Simulation summary

Ag2PdCoF6 in P-1 by DFT-r2SCAN (remark: doubtful) → CBM effective mass 3.14 m0
Pb3Sn2Se4Te (11-20) surface in R3m, slab thickness = 4.3 Å by DFT (LDA) → CBM depth below vacuum 3.80 eV